Calculated properties

We ran PBEsol on MoPdPt in Cmmm (1 + 1 superlattice) and found that its Debye temperature Θ_D from the average sound velocity is 382.0 K. When ordered Si0.5Sn0.25Ge0.25 in P-4m2, #115 (3/3 SL) is calculated with MACE-MPA-0 (machine-learned potential), the Debye temperature Θ_D from the average sound velocity is 308.2 K. When YGaSi2 in P4/mmm, #123 is calculated with PBEsol, the Debye temperature Θ_D from the average sound velocity is 373.5 K. We ran PBEsol on Sc2NiRuGa2 in Pmma, #51 (1/1 SL) and found that its Debye temperature Θ_D from the average sound velocity is 395.8 K. We ran MEAM (force field) on Mn2CoNi in Cmmm and found that its Debye temperature Θ_D from the average sound velocity is 403.5 K. When Cd5Y in Cmmm, #65 is calculated with PET-OMat-S (machine-learned potential), the Debye temperature Θ_D from the average sound velocity is 160.1 K. We ran PET-OMat-S (machine-learned potential) on SnPbMg2Se2Te2 in P3m1, #156 (1/1 SL) and found that its Debye temperature Θ_D from the average sound velocity is 136.1 K. When Ba2AgIrS4 in Amm2, #38 (2/2 SL) is calculated with PBEsol, the Debye temperature Θ_D from the average sound velocity is 217.4 K. When LuScMn2Ru2Si2Ge2 in C222 (1 + 1 superlattice) is calculated with MACE-MPA-0 (machine-learned potential), the Debye temperature Θ_D from the average sound velocity is 345.0 K. When GaNbO4 in P2/c is calculated with MACE-MPA-0 (machine-learned potential), the Debye temperature Θ_D from the average sound velocity is 495.4 K. When TaSbRh6 in P4/mmm, #123 (1/1 SL) is calculated with PBEsol, the Debye temperature Θ_D from the average sound velocity is 434.7 K. When Pt2Mo-type MoNi2 is calculated with PBEsol, the Debye temperature Θ_D from the average sound velocity is 479.8 K. We ran PET-OMat-S (machine-learned potential) on ordered TiCoSi0.5Ge0.5 in P21/m, #11 (2/2 SL) and found that its Debye temperature Θ_D from the average sound velocity is 501.8 K. We ran PET-OMat-S (machine-learned potential) on Rh2PtTi2Al2 in R3m, #160 (1/1 SL) and found that its Debye temperature Θ_D from the average sound velocity is 377.1 K. When Co3Ru3Al5Ge in Cmm2, #35 (1/1 SL) is calculated with MACE-MPA-0 (machine-learned potential), the Debye temperature Θ_D from the average sound velocity is 548.0 K. When ordered Ni2Al0.5Ga0.5SiGe2 in P1, #1 (1/1 SL) is calculated with PET-OMat-S (machine-learned potential), the Debye temperature Θ_D from the average sound velocity is 439.6 K. When ScAlTe2 in P-3m1, #164 (4/4 SL) is calculated with PBEsol, the Debye temperature Θ_D from the average sound velocity is 276.0 K. We ran MACE-MPA-0 (machine-learned potential) on La2FeIrPd2Sb4 in P4mm, #99 (1/1 SL) and found that its Debye temperature Θ_D from the average sound velocity is 191.4 K. We ran PET-OMat-S (machine-learned potential) on V2CoNiSi2 in P-6m2, #187 (1/1 SL) and found that its Debye temperature Θ_D from the average sound velocity is 495.6 K. When HfZrCN in P-6m2, #187 (2/2 SL) is calculated with PET-OMat-S (machine-learned potential), the Debye temperature Θ_D from the average sound velocity is 552.7 K. We ran PET-OMat-S (machine-learned potential) on CaCoAuSiGe in Imm2, #44 (1/1 SL) and found that its Debye temperature Θ_D from the average sound velocity is 296.1 K. When PtAuNiGa in P4/nmm, #129 (1/1 SL) is calculated with PBEsol, the Debye temperature Θ_D from the average sound velocity is 251.6 K. We ran SevenNet-l3i5 (machine-learned potential) on Cu3FeSe2S2 in Cmm2, #35 (1/1 SL) and found that its Debye temperature Θ_D from the average sound velocity is 184.2 K. We ran PET-OMat-S (machine-learned potential) on LaNi2Pb in Pmma, #51 and found that its Debye temperature Θ_D from the average sound velocity is 185.9 K. When ordered Ba0.5Sr0.5NiZnSi2 in C222, #21 is calculated with PET-OMat-S (machine-learned potential), the Debye temperature Θ_D from the average sound velocity is 374.1 K. When MnNi2Pd2Cu3 in P4mm, #99 (1/1 SL) is calculated with PET-OMat-S (machine-learned potential), the Debye temperature Θ_D from the average sound velocity is 337.3 K. When ZrIr2Sn in Cmcm is calculated with PET-OMAD-S (machine-learned potential), the Debye temperature Θ_D from the average sound velocity is 262.5 K. We ran PET-OMAD-S (machine-learned potential) on ordered Hf2OsAl1.5In1.5 in P-6m2, #187 (1/1 SL) and found that its Debye temperature Θ_D from the average sound velocity is 301.3 K. When LaCuAuGaGe in P-4m2 (2 + 2 superlattice) is calculated with PBEsol, the Debye temperature Θ_D from the average sound velocity is 250.1 K. We ran PET-OMat-S (machine-learned potential) on SrMg2SnGe in I4mm (1 + 1 superlattice) and found that its Debye temperature Θ_D from the average sound velocity is 256.7 K. We ran SevenNet-l3i5 (machine-learned potential) on La2SeSF2 in P4mm, #99 (1/1 SL) and found that its Debye temperature Θ_D from the average sound velocity is 295.8 K. We ran SevenNet-l3i5 (machine-learned potential) on Cu3Ag3Al2 in Pmm2, #25 (1/1 SL) and found that its Debye temperature Θ_D from the average sound velocity is 255.2 K.